First-principles data

Task: estimate the DFT-r2SCAN result for a Ga atom occupying a Sc lattice site (next to 2 As, 3 Sb and 1 Te) in Sc4Sb2AsTe in P2/m, monoclinic (1/16 substitution).
Answer: N(E) within ~0.4 eV of E_F 0.271 states/eV per atom

Q: What does DFT-r2SCAN give for RuPd3SiGe3 in Pm?
A: The N(E) within ~0.4 eV of E_F is 0.299 states/eV per atom and the RuPd3Ge4–RuPd3Si4 mixing energy (Pm endmembers as reference) is 9.601 meV/atom.

Q: What does DFT-PBEsol give for Y3AuZn2Ga3 in P-62m?
A: The N(E) within ~0.4 eV of E_F is 0.458 states/eV per atom.

Q: What does DFT-PBEsol give for W2Ru5Ir in I4/mmm, tetragonal?
A: The N(E) within ~0.4 eV of E_F is 0.765 states/eV per atom.

Q: What does SG4 give for neutral antisite Ag on the Zr sublattice in ZrPd5Ag2 in I4/mmm, tetragonal (32 atoms per supercell)?
A: The N(E) within ~0.4 eV of E_F is 0.556 states/eV per atom.

Q: What does DFT-PBEsol give for a neutral vacancy on the Mn sublattice (next to 2 Al, 6 Ga and 4 Mn) in Mn3Ga2Al in Cmmm, orthorhombic (36 atoms per supercell)?
A: The N(E) within ~0.4 eV of E_F is 0.569 states/eV per atom, the spin polarization around the Fermi energy is -31.58 %, the cell spin magnetic moment is 40.02 μ_B and the maximum atom-resolved spin moment is 2.546 μ_B.

Task: estimate the optB88-vdW result for a neutral vacancy on the Te sublattice in TaPd6Te in P4/mmm, tetragonal (32 atoms per supercell).
Answer: N(E) within ~0.4 eV of E_F 0.519 states/eV per atom

Task: estimate the MS-PBEl result for Ca4Sc4AlZn15 in R3m (remark: doubtful: the average over energy may be far from the value at the Fermi level itself, and can even change the other way).
Answer: N(E) within ~0.4 eV of E_F 0.508 states/eV per atom

Task: estimate the AM05 result for Sc2AsS in R-3m, rhombohedral.
Answer: N(E) within ~0.4 eV of E_F 0.403 states/eV per atom

Task: estimate the rev-vdW-DF2 result for W5Al2C3 in R-3m, rhombohedral (remark: doubtful: the cell's symmetry or starting geometry may have kept it from a lower structure).
Answer: N(E) within ~0.4 eV of E_F 0.656 states/eV per atom

Q: What does r2SCAN+rVV10 give for MnAu2Al in P4/mmm, tetragonal (remark: not the ground state)?
A: The N(E) within ~0.4 eV of E_F is 0.379 states/eV per atom, the spin polarization around the Fermi energy is -24.48 % and the maximum atom-resolved spin moment is 4.243 μ_B.

Q: What does DFT-PBEsol give for a neutral vacancy on the Pt sublattice in Rh5Pt in P-62m, hexagonal (36 atoms per supercell)?
A: The N(E) within ~0.4 eV of E_F is 1.670 states/eV per atom.